{"formula": "methylated amorphous SiO2 (a model of SiOCH), with 2.8 Si-CH3 and 1.4 OH per nm², carrying the product of Ru(chd)(CO)3 → Ru(chd)(CO)2* + CO", "case": "H2 adsorbed, 1.45 nm² cell, gas at 10 Pa", "xc": "transition-state theory on optB88-vdW//r²SCAN+rVV10", "remark": "not checked against measurements; one patch of a glass that a learned potential made; the slab may have a lower form", "log10 of the equilibrium fractional coverage by the intact molecule, ignoring reactions (250 °C)": -6.7}
{"formula": "amorphous HfO2 with 6.7 OH per nm²", "case": "MoO2Cl2 adsorbed on a full inhibitor layer of (dimethylamino)trimethylsilane (bound by SiMe3(NMe2) + H* → SiC3H9* + C2H7N; 2.5 per nm²), less one molecule per cell,, 1.19 nm² cell, gas at 10 Pa", "xc": "transition-state theory on HSE06-D3(BJ)//r²SCAN+rVV10", "remark": "not checked against measurements; one patch of a glass that a learned potential made; with estimated vibrations", "log10 of the equilibrium fractional coverage by the intact molecule, ignoring reactions (400 °C)": -1.6}
{"formula": "clean Ru(0001)", "case": "dichlorobis(cyclopentadienyl)hafnium adsorbed on a full inhibitor layer of acetylacetone (enol) (bound by Hacac → C5H7O2* + ½ H2; 2.5 per nm²), 1.57 nm² cell, gas at 10 Pa", "xc": "transition-state theory on rev-vdW-DF2//r²SCAN+rVV10", "remark": "not checked against measurements; with estimated vibrations", "log10 of the equilibrium fractional coverage by the intact molecule, ignoring reactions (250 °C)": -6.6}
{"formula": "bare TiN(100) slab", "case": "RuO4 adsorbed on a full inhibitor layer of isopropanol (bound by iPrOH → C3H7O* + ½ H2; 5.0 per nm²), 1.78 nm² cell, gas at 10 Pa", "xc": "transition-state theory on r²SCAN+rVV10", "remark": "not checked against measurements; with estimated vibrations", "log10 of the equilibrium fractional coverage by the intact molecule, ignoring reactions (250 °C)": 0.0}